First-principles data

HfZrO4 (space group Pc), La_Hf-Mg_Hf pair, polar orthorhombic phase, Hf and Zr in alternate (001) planes, charge -1, atom: O with 1 O at 1.51 Å, 1 Mg at 2.00 Å, 1 Zr at 2.23 Å and 1 La at 2.94 Å, 2.0 Å from the defect by r2SCAN ΔSCF (remark: such values missed their lab check) → O 1s BE shift referenced to the same crystallographic site in the pristine host 2.23 eV, O 1s core-level binding energy shift relative to the average over O sites in the perfect crystal 2.01 eV, initial-state component of the oxygen 1s XPS chemical shift, referenced to the same crystallographic site in the defect-free host 2.11 eV, final-state contribution to the O 1s core-level shift relative to the same site in the perfect crystal 0.12 eV
hydroxylated hexagonal La2O3(0001) surface at a coverage of 10.0 OH nm⁻², O atom (in C6H19N3OTa; bonded to H and Ta, and to 2 La of the surface; donating an H bond to O) of the adsorbed product of the step O-Ta(NMe2)4* + H2O → O-Ta(NMe2)3(OH)* + HNMe2 (earlier: Ta(NMe2)5 binds at O-H and loses NMe2 as HNMe2), adsorption density 0.83 nm⁻² by PBEsol ΔSCF on r2SCAN+rVV10 geometries (remark: its lab check passed, but had no case like this; one of several forms of this termination; the surface is metastable, as it has a lower form; the substrate's O line converged slowly; the product may have lower forms; a little less sure, as it converged slowly) → XPS chemical shift of O 1s from the substrate component 2.33 eV
SiO2-covered Si(001), O atom (bonded to 2 Si at 1.62 Å with an angle of 132°; 3.2 Å from the defect's centre; 3.0 Å into the amorphous SiO2 from the interface) at a Si dangling bond (backed by three Si, a model of the Pb1 centre) with added CH3 (charge 0; 0.5 Å into the amorphous SiO2 from the interface) in a stack by PBEsol ΔSCF on HSE06 geometries (remark: atoms' shifts narrowly missed their lab check; one small model of the interface) → defect-induced shift in the O 1s binding energy of the same atom -0.01 eV, initial-state O 1s binding energy shift relative to the same atom in the defect-free structure 0.04 eV, O 1s ΔBE, final-state part (with defect minus without, same atom) -0.05 eV
TiN(111)/orthorhombic Hf0.5Zr0.5O2/TiN(111) stack with 5.6 additional O atoms per nm², added O atom (bonded to 6 Ti at 2.22 to 2.25 Å; 3.5 Å into the electrode from the electrode's outer plane that the polarization points towards) at O on N's site (3.5 Å into the electrode from the electrode's outer plane that the polarization points towards) in a stack by PBEsol ΔSCF on r2SCAN geometries (remark: atoms' shifts narrowly missed their lab check; one small model of the interface; the oxide has a head-to-head domain wall; the shift's zero is unsure by a few tenths of an eV; includes this model's interface dipole) → O 1s core-level shift from the average 3–5.5 Å-from-metal line of undefected orthorhombic Hf0.5Zr0.5O2 -0.44 eV, initial-state part of the O 1s shift (relative to the mean line 3 to 5.5 Å from the metal in the orthorhombic Hf0.5Zr0.5O2 without the defect) 0.24 eV, final-state (screening) part of the O 1s shift (relative to the mean line 3 to 5.5 Å from the metal in the orthorhombic Hf0.5Zr0.5O2 without the defect) -0.68 eV
zircon-type HfSiO4, B_Si-H_i pair, charge 0, atom: O with 1 H at 0.97 Å, 2 Hf at 2.10 to 2.21 Å and 1 B at 2.26 Å, 1.0 Å from the defect by PBEsol ΔSCF on r2SCAN geometries (remark: such values missed their lab check) → O 1s core-level shift relative to the perfect crystal 0.31 eV
amorphous In-Ga oxide (In:Ga = 1:5), O atom (neighbours Ga at 1.85 Å (which has 4 O), Ga at 1.88 Å (4 O), Ga at 1.97 Å (4 O); 2.48 Å from the defect) at an O vacancy (charge +2; the missing O was bonded to 4 Ga; nearest metals Ga at 2.1 Å, Ga at 2.3 Å, Ga at 2.4 Å, Ga at 2.7 Å and Ga at 3.1 Å) by r2SCAN ΔSCF (remark: not checked against measurements; a learned potential made the glass; includes a lasting rearrangement of the glass; without the cell's charged background, about 0.2 eV higher per unit of positive charge) → O 1s core-level binding energy shift relative to the O average in the defect-free film 0.80 eV
amorphous form of In2O3, O atom (neighbours In at 2.12 Å (which has 5 O), In at 2.13 Å (5 O), In at 2.16 Å (4 O); 2.64 Å from the defect) at interstitial H (charge -1; as H on metal; nearest metals In at 1.9 Å, In at 2.0 Å, In at 2.8 Å, In at 3.0 Å and In at 3.3 Å) by LAK ΔSCF on r2SCAN geometries (remark: not checked against measurements; a learned potential made the glass; usually not the lowest form at this charge; without the cell's charged background, about 0.2 eV higher per unit of positive charge) → O 1s core-level binding energy shift relative to the O average in the defect-free film -0.60 eV
all-amorphous Al2O3-on-SiO2 stack, O atom (bonded to 1 H at 0.99 Å and 2 Al at 1.82 to 1.83 Å; bonded to the added H; 4.6 Å into the amorphous Al2O3 from the interface) at an O vacancy with added 2 H (charge +2; 3.0 Å into the amorphous Al2O3 from the interface) in a stack by HSE06 ΔSCF (remark: atoms' shifts narrowly missed their lab check; one small model of the interface) → defect-induced shift in the O 1s binding energy of the same atom 4.63 eV
bare (10-10) facet of hexagonal wurtzite ZnO, O atom (in C4H10AlO; bonded to C and Al, and to Zn of the surface) of the adsorbed product of the step AlMe2(OiPr) → AlMe(OiPr)* + Me*, adsorption density 0.75 nm⁻² by r2SCAN ΔSCF on r2SCAN+rVV10 geometries (remark: not checked against measurements; the product may have lower forms) → O 1s XPS chemical shift vs. the O atom bonded to C and Al in gas-phase dimethylaluminium isopropoxide (DMAI) 0.06 eV, initial-state part of the O 1s shift (relative to O bonded to C and Al in gaseous AlMe2(OiPr)) 1.54 eV, final-state (screening) part of the O 1s shift (relative to O bonded to C and Al in gaseous AlMe2(OiPr)) -1.48 eV
Ru(0001)-(2×2) with 0.25 ML of O in hcp sites, O atom (bonded to C, and to Ru of the surface; one of 3 alike) of intact adsorbed Cr(CO)6, adsorption density 0.99 nm⁻² by RPBE ΔSCF on r2SCAN+rVV10 geometries (remark: not checked against measurements; at best metastable, as a reacted form is lower) → BE(O 1s) + Φ(adsorbate-free surface) − BE(O 1s, O bonded to C in Cr(CO)6 gas) -3.55 eV
baddeleyite-type HfO2, Sn_Hf-Cu_i pair, charge -1, atom: O with 2 Hf at 1.97 to 2.10 Å and 1 Sn at 2.22 Å, 2.2 Å from the defect by PBEsol ΔSCF on r2SCAN geometries (remark: such values missed their lab check) → O 1s BE shift referenced to the same crystallographic site in the pristine host -0.76 eV, O 1s core-level binding energy shift relative to the average over O sites in the perfect crystal -1.00 eV
Ir(111) with one fcc-bound O atom per four top-layer Ir atoms (2×2 periodicity), O atom (bonded to C and Ti, and to Ir of the surface; one of 3 alike) of intact adsorbed Ti(OMe)4, adsorption density 0.98 nm⁻² by r2SCAN ΔSCF on r2SCAN+rVV10 geometries (remark: not checked against measurements; a bond of the surface opens) → core-level O 1s binding-energy shift (relative to O bonded to C and Ti in gaseous Ti(OMe)4, after adding the adsorbate-free surface's work function) -0.42 eV, initial-state part of the O 1s shift (relative to O bonded to C and Ti in gaseous Ti(OMe)4, after adding the adsorbate-free surface's work function) 2.07 eV, final-state (screening) part of the O 1s shift (relative to O bonded to C and Ti in gaseous Ti(OMe)4, after adding the adsorbate-free surface's work function) -2.49 eV
a-In-Ga-O (cation ratio In:Ga = 2:1), O atom (neighbours Ga at 1.92 Å (which has 6 O), In at 2.19 Å (5 O), In at 2.22 Å (6 O), In at 2.27 Å (6 O); 3.49 Å from the defect) at an O vacancy holding one H (charge +1; as H on metal; the missing O was bonded to 2 In and 2 Ga; nearest metals In at 1.9 Å, Ga at 2.0 Å, In at 2.1 Å, Ga at 2.9 Å and Ga at 3.6 Å) by r2SCAN ΔSCF (remark: not checked against measurements; a learned potential made the glass; includes a lasting rearrangement of the glass; without the cell's charged background, about 0.2 eV higher per unit of positive charge) → O 1s core-level binding energy shift relative to the O average in the defect-free film -0.43 eV
α-quartz SiO2, Hf_Si-K_i pair, charge +1, atom: O with 1 Si at 1.62 Å, 1 Hf at 1.97 Å and 1 K at 2.58 Å, 2.0 Å from the defect by r2SCAN ΔSCF (remark: such values missed their lab check) → O 1s core-level shift relative to the perfect crystal 0.07 eV, O 1s BE shift due to initial-state effects, relative to the perfect lattice 0.64 eV, final-state relaxation contribution to the O 1s BE shift from the perfect-lattice value -0.57 eV
amorphous form of Ga2O3, O atom (of a hydroxyl; neighbours Ga at 1.92 Å (which has 3 O), Ga at 1.96 Å (5 O); H at 0.978 Å; 0.98 Å from the defect) at interstitial H (charge -1; as a hydroxyl; nearest metals Ga at 2.5 Å, Ga at 2.5 Å, Ga at 2.8 Å, Ga at 2.9 Å and Ga at 3.1 Å) by HSE06 ΔSCF on r2SCAN geometries (remark: a learned potential made the glass; metals trap two of the electrons; without the cell's charged background, about 0.2 eV higher per unit of positive charge) → O 1s core-level binding energy shift relative to the O average in the defect-free film 0.30 eV
a-In-Ga-O (cation ratio In:Ga = 1:2), O atom (neighbours Ga at 1.85 Å (which has 4 O), Ga at 1.89 Å (5 O), Ga at 1.94 Å (5 O); 2.37 Å from the defect) at an O vacancy with one H 4.3 Å away (charge +1; as H on metal; the missing O was bonded to 1 In and 2 Ga; the metals nearest to the vacant site are Ga at 1.9 Å, In at 2.0 Å, Ga at 2.3 Å, In at 2.9 Å and Ga at 3.5 Å) by HSE06 ΔSCF on r2SCAN geometries (remark: not checked against measurements; a learned potential made the glass; without the cell's charged background, about 0.2 eV higher per unit of positive charge) → O 1s core-level binding energy shift relative to the O average in the defect-free film -0.18 eV
a-Ga-Zn-O (cation ratio Ga:Zn = 1:2), O atom (of those within 4 Å) whose 1s level changes most at an O vacancy (charge 0) by LAK ΔSCF on r2SCAN geometries (remark: not checked against measurements; a learned potential made the glass; some sites include a lasting rearrangement of the glass) → relative O 1s binding energy (O mean in the defect-free film set to zero), mean across the 5 sites with 1 Ga + 3 Zn coordination -0.25 eV, mean O 1s core-level binding-energy shift over the 8 sites bonded to 4 Zn (relative to the O mean in the defect-free film) -0.51 eV
HfO2/SiO2 on Si0.75Ge0.25(001) pseudomorphically strained to Si, O atom (bonded to 2 Si at 1.66 to 1.67 Å with an angle of 164°; 2.7 Å from the defect's centre; 2.8 Å into the amorphous SiO2 from the Si0.75Ge0.25/SiO2 interface at the channel's lower face) at interstitial H (charge +1; 2.8 Å into the amorphous SiO2 from the SiO2/HfO2 interface nearest the channel's lower face) in a stack by PBEsol ΔSCF on HSE06 geometries (remark: atoms' shifts narrowly missed their lab check; one small model of the interface; the alloy is an ordered stand-in) → defect-induced shift in the O 1s binding energy of the same atom 0.33 eV, initial-state O 1s binding energy shift relative to the same atom in the defect-free structure 0.39 eV, O 1s ΔBE, final-state part (with defect minus without, same atom) -0.06 eV
amorphous In-Ga-Zn oxide (In:Ga:Zn = 2:1:2), hydroxyl's O at interstitial H (charge +1) by HSE06 ΔSCF on r2SCAN geometries (remark: a learned potential made the glass; without the cell's charged background, about 0.2 eV higher per unit of positive charge; some sites aren't minima in HSE06; some sites include a lasting rearrangement of the glass) → O 1s XPS binding-energy shift from the element's mean in the defect-free film (28-site average) 1.45 eV, ΔBE(O 1s) relative to the O mean in the defect-free film (min of 28 sites) 0.79 eV, maximum ΔEB(O 1s) over 28 sites, referenced to the mean for O in the defect-free film 2.48 eV, mean O 1s core-level binding-energy shift over the 4 sites bonded to 2 In (relative to the O mean in the defect-free film) 1.13 eV, relative O 1s binding energy (O mean in the defect-free film set to zero), mean across the 3 sites with 2 In + 1 Ga coordination 1.32 eV, relative O 1s binding energy (O mean in the defect-free film set to zero), mean across the 6 sites with 2 In + 1 Zn coordination 1.31 eV
a-InGaZnO (In:Ga:Zn = 1:3:6), O atom (neighbours Ga at 1.84 Å (which has 4 O), Ga at 1.89 Å (4 O), Zn at 2.01 Å (5 O)), defect-free quenched configuration #5 by HSE06 ΔSCF on r2SCAN geometries (remark: not checked against measurements; a learned potential made the glass) → O 1s core-level binding energy shift relative to the O average in the defect-free film 0.35 eV
amorphous Hf0.5Zr0.5O2 on amorphous SiO2, O atom (bonded to 2 Hf at 2.04 to 2.21 Å and 1 Zr at 2.06 Å; 5.1 Å from the defect's centre; 2.8 Å into the amorphous Hf0.5Zr0.5O2 from the interface) at an O vacancy (charge -2; 5.6 Å into the amorphous Hf0.5Zr0.5O2 from the interface) in a stack by HSE06 ΔSCF (remark: atoms' shifts narrowly missed their lab check; one small model of the interface; includes a wider rearrangement of the stack) → defect-induced shift in the O 1s binding energy of the same atom -0.26 eV
Al2O3 on Al0.25Ga0.75N(0001), O atom (bonded to 2 Al at 1.82 to 1.83 Å and 1 Ga at 1.95 Å; 2.5 Å from the defect's centre; 1.0 Å into the amorphous Al2O3 from the interface at the Ga face (0001) of Al0.25Ga0.75N) at an O vacancy (charge +1; spin moment 1 μB; 3.0 Å into the amorphous Al2O3 from the interface at the Ga face (0001) of Al0.25Ga0.75N) in a stack by r2SCAN ΔSCF on HSE06 geometries (remark: atoms' shifts narrowly missed their lab check; one small model of the interface; the glass has partly ordered; the mean of any spin-split line) → ΔEB(O 1s) referenced to the average line position inside the a-Al2O3 layer without the defect -0.15 eV
a-Ga-Zn-O (cation ratio Ga:Zn = 2:1), O atom (of those within 4 Å) whose 1s level changes most at interstitial H (charge -1) by HSE06 ΔSCF on r2SCAN geometries (remark: not checked against measurements; a learned potential made the glass; without the cell's charged background, about 0.2 eV higher per unit of positive charge; some sites include a lasting rearrangement of the glass; most sites probably have a lower form) → O 1s XPS binding-energy shift from the element's mean in the defect-free film (32-site average) -0.31 eV, ΔBE(O 1s) relative to the O mean in the defect-free film (min of 32 sites) -1.13 eV, maximum ΔEB(O 1s) over 32 sites, referenced to the mean for O in the defect-free film 0.76 eV, relative O 1s binding energy (O mean in the defect-free film set to zero), mean across the 14 sites with 2 Ga + 1 Zn coordination -0.41 eV, relative O 1s binding energy (O mean in the defect-free film set to zero), mean across the 4 sites with 2 Ga + 2 Zn coordination -0.05 eV, mean O 1s core-level binding-energy shift over the 7 sites bonded to 3 Ga (relative to the O mean in the defect-free film) -0.01 eV
low-density amorphous structure of InGaZnO4 at 5.53 grams per cubic centimetre, O atom (neighbours Ga at 1.81 Å (which has 4 O), Ga at 1.83 Å (4 O), In at 2.26 Å (3 O); 2.77 Å from the defect) at an O vacancy with one H 2.5 Å away (charge -1; as H on metal; the missing O was bonded to 4 In; the metals nearest to the vacant site are In at 1.9 Å, In at 2.0 Å, In at 2.5 Å, In at 2.7 Å and Ga at 3.6 Å) by r2SCAN ΔSCF (remark: not checked against measurements; a learned potential made the glass; metals trap two of the electrons, and in HSE06 such forms are almost never as stable as charge +1; includes a lasting rearrangement of the glass; without the cell's charged background, about 0.2 eV higher per unit of positive charge) → O 1s core-level binding energy shift relative to the O average in the defect-free film 0.12 eV